Simulation summary

At the HSE06+D3(BJ)-ATM level, monoclinic Cd₄S₃Se (space group Pm, No. 6) shows a calculated smallest direct gap of 1.833 eV.
According to DFT (PBE), trigonal GaAlAs₂ (space group P3m1, No. 156) (lattice fixed to that of GaAlP₂) has a calculated smallest direct gap of 1.299 eV.